Computed values

Calculations on hexagonal Cs3CuO3 (space group P63/m) with r²SCAN+rVV10 yield an average volume per atom of 25.4 A^3/atom.